{"formula": "TlMgBiBr6", "sg": "P312, #149", "xc": "DFT-LDA", "bulk modulus [GPa]": 22}
{"formula": "ordered In0.5Al0.5Se", "sg": "R3m, #160", "xc": "DFT (r2SCAN)", "bulk modulus [GPa]": 49}